DFT results

According to DFT-r2SCAN, Au2BaGe2 (I4/mmm) has a field gradient Vzz (Au) of -1.23 ×10²¹ V/m² and a field gradient's asymmetry (Au) of 0.00. At the DFT-r2SCAN level, Ti6Ni5Ir (C2/m) shows a field gradient Vzz (Ir) of -12.2 ×10²¹ V/m², a field gradient's asymmetry (Ir) of 0.19, a quadrupole coupling size (Ir) of 241 MHz and a highest NQR line (Ir) of 121 MHz. According to DFT-r2SCAN, Ga4Au3PtLa2 (P-4m2) has a field gradient Vzz (Pt) of 0.20 ×10²¹ V/m² and a field gradient's asymmetry (Pt) of 0.00. At the DFT-r2SCAN level, Ti2Pd9Au (P4/mmm) shows a field gradient Vzz (Au) of 5.59 ×10²¹ V/m² and a field gradient's asymmetry (Au) of 0.00. According to DFT-r2SCAN, RbIrF5 (C2/c) has a field gradient Vzz (Ir) of -11.5 ×10²¹ V/m² and a field gradient's asymmetry (Ir) of 0.30. At the DFT-r2SCAN level, Pt2Pd6Sb (Immm) shows a field gradient Vzz (Pt) of 3.65 ×10²¹ V/m² and a field gradient's asymmetry (Pt) of 0.82. According to DFT-r2SCAN, Au2ScCa2 (P4/mbm) has a field gradient Vzz (Au) of -7.39 ×10²¹ V/m², a field gradient's asymmetry (Au) of 0.24, a quadrupole coupling size (Au) of 97.7 MHz and a highest NQR line (Au) of 49.3 MHz. At the DFT-r2SCAN level, ZnCdPt2Li4 (P-4m2) shows a field gradient Vzz (Pt) of 2.89 ×10²¹ V/m² and a field gradient's asymmetry (Pt) of 0.74.